We ran r²SCAN on La₂Cu₂Si (Cmmm) and found that its ΔH_f is -0.4 eV/atom.